DFT results

a-InGaO (In:Ga = 3:1), In atom (bonded to 5 O; 3.62 Å from the defect) at an O vacancy (charge +2; the missing O was bonded to 3 In; nearest metals In at 2.2 Å, In at 2.3 Å, In at 2.3 Å, In at 3.6 Å and In at 3.6 Å) by r2SCAN (remark: not checked against measurements; a learned potential made the glass; without the cell's charged background, about 0.2 eV higher per unit of positive charge; with the core hole its sign may differ) => initial-state In 1s binding-energy shift (relative to its element's mean in the defect-free film) -0.08 eV, initial-state In 1s binding-energy shift (relative to the same atom without the defect) -0.13 eV
V_O near the interface of SiO2 on Si0.75Ge0.25(001), Si0.75Ge0.25 lattice-matched in plane to Si, 0.9 Å into the Si0.75Ge0.25 from interface 1, total charge 0, reaction: Si-Si + H2 → Si-H + H-Si by r2SCAN+rVV10 (remark: one path at one site in one model; the reactants have a lower arrangement; not checked against measurements) => energy of the initial state relative to the neutral site alone and H2 in the gas 0.09 eV
hydroxylated α-Al2O3(0001), with 15.3 bridging OH per nm², reaction O-H* + SiH3(NiPr2) → O-SiH3* + HNiPr2 (first ligand exchange), 1.37 nm² cell by rev-vdW-DF2//r2SCAN+rVV10 (remark: r2SCAN+rVV10 missed its lab check on barriers) => activation barrier (from the adsorbed state) 0.94 eV, transition-state energy (relative to the separated reactants) 0.37 eV, reverse barrier (from the adsorbed products) 1.42 eV, overall barrier (largest rise from any state to a later one, desorption included) 0.94 eV
Si, Si-B pair (Si_i–B_Si), charge 0, spin 1/2, about Cs symmetry, nucleus: Si with 4 Si at 2.35 to 2.36 Å, 5.61 Å from the atom with the most spin, mean of 2 alike by DD-PBE0 on HSE06 geometries (remark: this charge is never the stable one) => net spin on the atom (in its Voronoi cell) 0.021 electrons
In-Ga-Zn oxide (amorphous, 1:4:1 metal atomic ratio), Ga atom (bonded to 4 O; 2.83 Å from the defect) at an O vacancy (charge 0; the missing O was bonded to 3 Ga; nearest metals Ga at 1.4 Å, Ga at 1.6 Å, Ga at 2.1 Å, Ga at 2.8 Å and Ga at 3.4 Å) by r2SCAN (remark: not checked against measurements; a learned potential made the glass; with the core hole its sign may differ) => initial-state Ga 1s binding-energy shift (relative to its element's mean in the defect-free film) -0.30 eV, initial-state Ga 1s binding-energy shift (relative to the same atom without the defect) 0.05 eV
aqueous cleavage of the Si-H bond of Si(SiH3)(NH2)(OH)-H (a cluster model of silicon with nitrogen) by HF, 3 further explicit waters, etchant at 1 mol/L, associative path by ωB97M-V/SMD//B3LYP-D4 (remark: this method missed its lab check; probably overstates the barrier, as another protonated group would leave first) => Gibbs energy barrier at 25 °C (largest rise from the reactants or any minimum reached first, even off the path) 97.7 kJ/mol, log10 of the Eyring rate per bond in s⁻¹ (25 °C, 1 mol/L of etchant) -4.3, log10 of the second-order Eyring rate constant per bond in L mol⁻¹ s⁻¹ (25 °C, dilute limit) 2.8
In-Ga-Zn oxide (amorphous, 4:2:3 metal atomic ratio), Ga atom (bonded to 5 O at 1.89 to 2.14 Å), defect-free, quenched sample 1 by HSE06 on r2SCAN geometries (remark: such values missed their lab check; a learned potential made the glass) => quadrupole coupling C_Q of ⁷¹Ga 4.7 MHz
thermal ALD of NiSi on Ni/Si-terminated NiSi(111) from Ni(dmap)2, then SiH4, then H2, doses: 10 Pa for 2 s then 100 Pa for 10 s then 100 Pa for 10 s, with 5 s purges, dmap: 1-dimethylamino-2-propoxide by a mean-field microkinetic model on r2SCAN+rVV10//rev-vdW-DF2 (worse than guessing on published processes) (remark: this model missed its lab check; the precursor already loosens a ligand as it lands; the model has no sink for the precursor's carbon, so any that stays limits growth; saturation is unsure, as dense layers rebuild the surface; no growth of NiSi, with solid SiO2 favoured; that may be false, as this functional puts deposition too far uphill) => net Ni growth per cycle (100 °C) 0.00 atoms/nm², net Si growth per cycle (100 °C) 0.00 atoms/nm², net Ni growth per cycle (300 °C) 0.099 atoms/nm², net Si growth per cycle (300 °C) 0.20 atoms/nm²
gaseous BH2(OMe), name: methoxyborane by ωB97X-D3(BJ) => zero-point energy 1.744 eV, lowest harmonic wavenumber 127 cm-1, highest harmonic wavenumber 3148 cm-1
clean (100) surface of TiN, reaction MeSH → SMe* + H* (by S-H scission, on the surface's metal atoms; MeSH = methanethiol), 1.16 nm² cell, gas at 10 Pa by transition-state theory on rev-vdW-DF2//r2SCAN+rVV10 (remark: this method missed its lab check on sticking probabilities; a structure isn't fully relaxed) => Arrhenius activation energy of the reaction from the adsorbed state (250 °C) 0.51 eV, log10 of the rate constant of the reaction from the adsorbed state in s⁻¹ (250 °C) 7.6, log10 of the reverse rate constant in s⁻¹ (250 °C) 5.8, log10 of the reaction probability per collision (250 °C) -2.6
MgTlY [P-62m, No. 189], r2SCAN structure by PBEsol + Boltzmann transport with a constant mean free path (remark: not checked against measurements) => transverse orbital magnetoresistance Δρ/ρ (averaged over three axes, with field times mean free path at 100 T nm) 2.4 %, transverse orbital magnetoresistance Δρ/ρ (averaged over three axes, with field times mean free path at 1000 T nm) 110 %, longitudinal orbital magnetoresistance Δρ/ρ (averaged over three axes, with field times mean free path at 100 T nm) 0.57 %, longitudinal orbital magnetoresistance Δρ/ρ (averaged over three axes, with field times mean free path at 1000 T nm) 11 %
the gas-phase dissociative electron attachment e⁻ + Ti(vinyl)4 → Ti(vinyl)3⁻ (rearranged) + C2H3 by r2SCAN-D4//ωB97X-D3(BJ) (remark: not checked against measurements; a ground state's spin is unsure) => thermochemical threshold energy at 0 K 2.07 eV
monocation [Zn(H2PO2)(H2O)5]⁺ in water solution, octahedral, singlet, ligand bound by 1 O; ligand, in any protonation state: hypophosphite by B3LYP-D4/C-PCM with 12 explicit outer waters => mean bond length from Zn to the ligand's O 2.128 Å, mean bond length from Zn to water 2.148 Å, number of hydrogen bonds donated to the outer waters 9, number of hydrogen bonds accepted from the outer waters 8
(010)-oriented YF3 surface, reaction Y* + 3 F* + 3 Sn(acac)2(g) → Y vacancy + Y(acac)3(g) + 3 SnF(acac)(g) at a top Y atom (originally bonded to 8 F), 1.66 nm² cell by HSE06-D3(BJ)//r2SCAN+rVV10 (remark: r2SCAN+rVV10 missed its lab check on which materials etch) => overall reaction energy per atom removed 3.83 eV
non-crystalline InGaZnO4, O atom (of a hydroxyl; neighbours Zn at 2.04 Å (which has 4 O), Zn at 2.09 Å (5 O), In at 2.15 Å (6 O); H at 0.987 Å; 0.99 Å from the defect) at interstitial H (charge +1; as a hydroxyl; nearest metals Zn at 2.4 Å, Zn at 2.5 Å, Zn at 2.6 Å, In at 2.7 Å and Zn at 2.9 Å) by HSE06 ΔSCF on r2SCAN geometries (remark: a learned potential made the glass; includes a lasting rearrangement of the glass; without the cell's charged background, about 0.2 eV higher per unit of positive charge) => core-level O 1s binding-energy shift (relative to its element's mean in the defect-free film) 1.50 eV
CH3C(O)CHCCH on the Sc/Si-terminated ScSi(010) surface (c < a < b setting) by rev-vdW-DF2 (remark: this method missed its lab check; the program warned about an electronic state) => formation energy (against CH4(g), H2O(g) and H2(g)) 3.93 eV